Formula & Symmetry & Functional & Result \\
\hline
AgAu$_{10}$Sr & Pmmm, #47 & DFT-r2SCAN & V$_{zz}$(Sr) 4.82 ×10²¹ V/m²; η$_Q$(Sr) 0.42; magnitude of C$_Q$(Sr) 35.5 MHz; highest-frequency Sr NQR line 5.83 MHz; V$_{zz}$(Ag) 4.57 ×10²¹ V/m²; η$_Q$(Ag) 0.40 \\
phosphorus heptabromide (PBr$_7$) & Pnma, #62 & r²SCAN+rVV10 & V$_{zz}$(P) 1.50 ×10²¹ V/m²; η$_Q$(P) 0.73 \\
Cs$_2$MoO$_2$S$_2$ & C2/c, #15 & r²SCAN+rVV10 & V$_{zz}$(S) 3.25 ×10²¹ V/m²; η$_Q$(S) 0.81; magnitude of C$_Q$(S) 5.45 MHz; highest-frequency S NQR line 3.01 MHz \\
Ca$_2$Ir$_3$NiSn$_4$ & P-4m2, #115 & DFT-r2SCAN & V$_{zz}$(Ca) 1.29 ×10²¹ V/m²; η$_Q$(Ca) 0.31; magnitude of C$_Q$(Ca) 1.27 MHz; highest-frequency Ca NQR line 0.270 MHz; V$_{zz}$(Ni) -2.69 ×10²¹ V/m²; η$_Q$(Ni) 0.00 \\
Ca$_2$Cu$_3$Si & P6$_3$/mmc, #194 & DFT-r2SCAN & V$_{zz}$(Ca) -0.13 ×10²¹ V/m²; η$_Q$(Ca) 0.00; magnitude of C$_Q$(Ca) 0.130 MHz; highest-frequency Ca NQR line 0.028 MHz; V$_{zz}$(Cu) -2.66 ×10²¹ V/m²; η$_Q$(Cu) 0.89 \\
MgPt$_9$V$_2$ & P4/mmm, #123 & DFT-r2SCAN & V$_{zz}$(Mg) 0.26 ×10²¹ V/m²; η$_Q$(Mg) 0.00; magnitude of C$_Q$(Mg) 1.24 MHz; highest-frequency Mg NQR line 0.371 MHz; V$_{zz}$(V) -2.89 ×10²¹ V/m²; η$_Q$(V) 0.00 \\
Fr2PuO2Br4 & P21/c & r²SCAN+U & V$_{zz}$(Fr) 3.80 ×10²¹ V/m²; η$_Q$(Fr) 0.95; V$_{zz}$(O) 2.84 ×10²¹ V/m²; η$_Q$(O) 0.15; magnitude of C$_Q$(O) 1.76 MHz; highest-frequency O NQR line 0.525 MHz \\
Au$_4$CdK$_2$S$_4$ & Ibam, #72 & DFT-r2SCAN & V$_{zz}$(S) 6.71 ×10²¹ V/m²; η$_Q$(S) 0.69; magnitude of C$_Q$(S) 11.3 MHz; highest-frequency S NQR line 6.07 MHz \\
CaO$_5$SiSn & C2/c, #15 & DFT-r2SCAN & V$_{zz}$(Ca) 6.34 ×10²¹ V/m²; η$_Q$(Ca) 0.78; magnitude of C$_Q$(Ca) 6.25 MHz; highest-frequency Ca NQR line 1.25 MHz; V$_{zz}$(Sn) -18.3 ×10²¹ V/m²; η$_Q$(Sn) 0.12 \\
Al$_4$NiPt$_3$ & R3, #146 & DFT-r2SCAN & V$_{zz}$(Ni) 0.20 ×10²¹ V/m²; η$_Q$(Ni) 0.00; magnitude of C$_Q$(Ni) 0.781 MHz; highest-frequency Ni NQR line 0.390 MHz \\
CaAg2P2 & I4/mmm & DFT-r2SCAN & V$_{zz}$(Ca) 0.06 ×10²¹ V/m²; η$_Q$(Ca) 0.00; magnitude of C$_Q$(Ca) 0.061 MHz; highest-frequency Ca NQR line 0.013 MHz; V$_{zz}$(Ag) -2.11 ×10²¹ V/m²; η$_Q$(Ag) 0.00 \\
Ta2FeGa3 & P63/mmc & DFT-r2SCAN & V$_{zz}$(Ga) -6.10 ×10²¹ V/m²; η$_Q$(Ga) 0.39; magnitude of C$_Q$(Ga) 25.2 MHz; highest-frequency Ga NQR line 12.9 MHz \\
AsC$_2$Nb$_4$P & P-6m2, #187 & DFT-r2SCAN & V$_{zz}$(C) 0.32 ×10²¹ V/m²; η$_Q$(C) 0.00; V$_{zz}$(As) -4.84 ×10²¹ V/m²; η$_Q$(As) 0.00; magnitude of C$_Q$(As) 36.4 MHz; highest-frequency As NQR line 18.2 MHz \\
CaCo$_2$NSb & Cmcm, #63 & DFT-r2SCAN & V$_{zz}$(Ca) 1.84 ×10²¹ V/m²; η$_Q$(Ca) 0.97; magnitude of C$_Q$(Ca) 1.81 MHz; highest-frequency Ca NQR line 0.349 MHz; V$_{zz}$(Co) 5.93 ×10²¹ V/m²; η$_Q$(Co) 0.78 \\
CaF$_2$HK & P4/mmm, #123 & DFT-r2SCAN & V$_{zz}$(F) 0.37 ×10²¹ V/m²; η$_Q$(F) 0.66 \\
CsGeO$_2$RbS & C2/m, #12 & DFT-r2SCAN & V$_{zz}$(Cs) 2.19 ×10²¹ V/m²; η$_Q$(Cs) 0.80; magnitude of C$_Q$(Cs) 0.182 MHz; highest-frequency Cs NQR line 0.036 MHz; V$_{zz}$(Rb) 7.16 ×10²¹ V/m²; η$_Q$(Rb) 0.12 \\